{"compound": "AlInScZr", "space_group": "P4mm", "method": "r²SCAN", "resistivity times mean free path along worst axis [×10⁻¹⁶ Ω m²]": 29.5, "spin polarisation of current [%]": 6}
{"compound": "Cr₆V₂W", "space_group": "R-3", "method": "r²SCAN", "resistivity times mean free path along worst axis [×10⁻¹⁶ Ω m²]": 14.1}
{"compound": "La₃NiPt", "space_group": "P2₁/m", "method": "r²SCAN", "resistivity times mean free path along worst axis [×10⁻¹⁶ Ω m²]": 37.5, "spin polarisation of current [%]": 7}
{"compound": "LaZr₅", "space_group": "P-6m2", "method": "r²SCAN", "resistivity times mean free path along worst axis [×10⁻¹⁶ Ω m²]": 27.2}
{"compound": "CaRh₂Ta", "space_group": "P4/mmm", "method": "r²SCAN", "resistivity times mean free path along worst axis [×10⁻¹⁶ Ω m²]": 13.5}
{"compound": "Ag8GaAl2", "space_group": "C2/m", "method": "r²SCAN", "resistivity times mean free path along worst axis [×10⁻¹⁶ Ω m²]": 11.4}
{"compound": "AlPd₃Y₃", "space_group": "Cmcm", "method": "r²SCAN", "resistivity times mean free path along worst axis [×10⁻¹⁶ Ω m²]": 51.4}
{"compound": "Sc5Mg2Pd2Ga", "space_group": "P4/mbm", "method": "r²SCAN", "resistivity times mean free path along worst axis [×10⁻¹⁶ Ω m²]": 27.1}
{"compound": "MgZrPt6", "space_group": "P4/mmm", "method": "r²SCAN", "resistivity times mean free path along worst axis [×10⁻¹⁶ Ω m²]": 13.8}
{"compound": "Zr3Ag", "space_group": "Imm2", "method": "r²SCAN", "resistivity times mean free path along worst axis [×10⁻¹⁶ Ω m²]": 17.5}
{"compound": "As₂SrZr", "space_group": "R3m", "method": "r²SCAN+rVV10", "resistivity times mean free path along worst axis [×10⁻¹⁶ Ω m²]": 158}
{"compound": "SrCo4B4", "space_group": "P42/n", "method": "r²SCAN", "resistivity times mean free path along worst axis [×10⁻¹⁶ Ω m²]": 31.4, "spin polarisation of current [%]": 97}
{"compound": "HfAu6In", "space_group": "C2/m", "method": "r²SCAN", "resistivity times mean free path along worst axis [×10⁻¹⁶ Ω m²]": 37.9}
{"compound": "SiZr₂", "space_group": "I4/mmm", "method": "r²SCAN", "resistivity times mean free path along worst axis [×10⁻¹⁶ Ω m²]": 18.2}
{"compound": "BaCaRh₂Si₂", "space_group": "P4mm", "method": "r²SCAN+rVV10", "resistivity times mean free path along worst axis [×10⁻¹⁶ Ω m²]": 27.2, "spin polarisation of current [%]": -13}
{"compound": "Ca₃N₂Sn₃Sr₄", "space_group": "Cmmm", "method": "r²SCAN", "resistivity times mean free path along worst axis [×10⁻¹⁶ Ω m²]": 596}